Within DFT (PBEsol), substitutional Sb on the Pt site at the 1/2⟨110⟩ 60° dislocation in platinum in Fm-3m, no. 225 (b = 1/2⟨110⟩, line direction ⟨110⟩, slip plane (111), defect spacing of 8.3 Å along the line) is found to have a distance between Sb and its closest neighboring atom at the core of 2.66 Å, a Löwdin charge on Sb at the dislocation core of 0.12 e, a distance r from the core center, most stable site of 2.2 Å and a percentage excess in Voronoi volume at its preferred site in the pristine core of 7.7 %.